First-principles data

We ran rMS-RPBEl on HfZrO4 [Pmn21] and found that its median energy of the optical transitions is 8.572 eV.

We ran HSE06 on Zn2GeO4 [#122] and found that its median energy of the optical transitions is 12.19 eV.